| compound | space group | functional | result |
|---|---|---|---|
| Tl2PaW3O12 | R-3m | r2SCAN | D(E$_{F}$) with spin-orbit interaction 0.30 per eV per atom |
| tetragonal Sr$_{5}$AuIn$_{4}$ | P4/mmm | r2SCAN | unscreened Drude plasma energy 4.94 eV; minimum unscreened plasma energy over polarizations 4.40 eV; lowest volume plasmon energy E$_{p}$ 10.14 eV; localized surface plasmon resonance quality factor −ε$_{1}$/ε$_{2}$ at 633 nm 0.85; solar absorptivity of the opaque material 33 %; luminous transmittance T$_{lum}$ for a 10 nm thin film 43 % |
| tetragonal Y$_{2}$Ir$_{4}$AlGe$_{3}$ | P$\bar{4}$m2 | r2SCAN | NN Ir–Ge separation 2.41 Å; NN Ir–Al separation 2.50 Å; NN Y–Ge separation 3.16 Å |
| monoclinic Rh$_{2}$GaP | P2$_{1}$/c | r2SCAN | ε$_{2}$^inter(0.5 eV) 32; ε$_{2}$^inter(0.75 eV) 32; ε$_{2}$^inter(1 eV) 17; ε$_{2}$^inter(1.25 eV) 17; ε$_{2}$^inter(1.5 eV) 17; ε$_{2}$^inter(2 eV) 18 |